Calculated properties

Formula	Symmetry	Method	Remark	Result
LuRu2P2 (lutetium ruthenium phosphide)	I4/mmm	PBEsol+DMFT	-	largest lasting moment of a d shell in the paramagnet 0.059 μB; largest instantaneous moment of a d shell 1.431 μB; mass enhancement of the quasiparticles 1.069
O4SiSn	P2/c	rigid-ion Morse (force field)	-	bulk modulus 123 GPa
Au2ZnSnS4 (gold zinc tin sulfide)	I-42m	PBEsol+D3(BJ)	without LO-TO splitting	highest zone-center phonon 345 cm-1
CaN2Nb2O4Sr	I4mm	r²SCAN	-	hole mass (harmonic mean over directions) 0.733 m_e; highest zone-centre vibration of the computed cell 937.9 cm⁻¹